First-principles data

When the reaction Rh(acac)(CO)2* + O* → Rh(acac)(CO)* + CO2* on Rh(100) (acac: acetylacetonate) is calculated with harmonic transition-state theory on optB88-vdW//rev-vdW-DF2 (remark: the same calculation in rev-vdW-DF2 missed its lab check on barriers), the log10 of the forward rate constant in site⁻¹ s⁻¹ at 200 °C and unit coverages is -3.5, the log10 of the forward rate constant in site⁻¹ s⁻¹ at 300 °C and unit coverages is -0.5, the log10 of the forward rate constant in site⁻¹ s⁻¹ at 400 °C and unit coverages is 1.7 and the lg(k_rev/s⁻¹) at 300 °C, site-normalised, unit coverages is 5.9.